At the PBEsol + a wind-force scattering model level, the jump of one host Rh atom into a neighboring Rh vacancy in RhSi (P213) (2.89 Å jump with fractional vector -0.19, -0.31, 0.5) (remark: the same calculation in r2SCAN missed its lab check; may be far off, as the crystal has few carriers; its sign is often wrong in transition metals) shows an electron-wind coefficient K, the wind's effective charge times the resistivity (negative if pushed along the electron flow) (current along the jump) of -178 μΩ cm.

According to optB88-vdW//rev-vdW-DF2, SiH₃ adsorbed on the (101̄2) facet of NbSi₂ with Si as the terminating layer (remark: the same calculation in rev-vdW-DF2 missed its lab check) has a formation energy (against SiH4(g) and H2(g)) of -0.85 eV.

At the transition-state theory on PBE0-D3(BJ) level, the gas-phase reaction Mg(NMe2)2 → MgH(NMe2) + MeN=CH2 (remark: not checked against measurements; the saddle lies below the separated products) shows a log10 of the high-pressure rate constant in s⁻¹ (200 °C) of 0.4, a log10 of the high-pressure rate constant in s⁻¹ (300 °C) of 2.7 and a log10 of the high-pressure rate constant in s⁻¹ (400 °C) of 4.4.

At the r²SCAN + dilute-defect thermodynamics with r²SCAN vibrations level, Zr vacancy in Zr4Al3 (P6/mmm) (site of multiplicity 2 and symmetry -6m2) (remark: this method missed its lab check on diffusion in compounds; uses lower magnetic states in which it wasn't relaxed) shows a log10 of the equilibrium concentration per lattice site at 400 °C (stoichiometric crystal) of -27.9, a log10 of the equilibrium concentration per lattice site at 400 °C (0.2 at.% excess Al) of -24.4 and a log10 of the equilibrium concentration per lattice site at 400 °C (0.2 at.% excess Zr) of -31.4.

According to r²SCAN-D4//ωB97X-D3(BJ), the gas-phase dissociative electron attachment e⁻ + GeCl3(OMe) → GeCl3 + OCH3⁻ (remark: not checked against measurements) has a thermochemical threshold energy at 0 K of 1.96 eV.

At the r²SCAN with semicore states level, an O atom (bonded to 2 In and 2 Zn at 1.89 to 2.19 Å) in amorphous In-Zn oxide (In:Zn = 2:1) (defect-free, quenched sample 2) (remark: such values missed their lab check; a learned potential made the glass) shows a quadrupole coupling C_Q of ¹⁷O of 2.50 MHz.

According to ωB97M-V/SMD//B3LYP-D4 with no outer waters and a literature proton hydration energy, the formation of [RuO₄(OH)]⁻ from [RuO₄] and H₂O in aqueous solution with release of H⁺ (remark: this method missed its lab check; the method's mean absolute error on like measurements is 4.1 log units) has a pKa at 25 °C of 22.1 and a standard Gibbs energy of reaction at 25 °C of 126.4 kJ/mol.

At the HSE06 ΔSCF on r²SCAN+rVV10 geometries level, a Ga atom (in C2H6Ga; bonded to 2 C, and to O of the surface) of reacted GaMe3 (split into C2H6Ga (on O) and CH3 (on Si)) on dehydrated amorphous SiO₂ with strained, exposed Si sites and 1.4 free OH/nm² (surface coverage 0.69 nm⁻²) (remark: not checked against measurements; one small patch, and a learned potential made the glass; the surface is metastable, as it has a lower form; other products may be lower) shows a core-level Ga 2p3/2 binding-energy shift (relative to Ga bonded to 3 C in gaseous GaMe3) of 0.55 eV.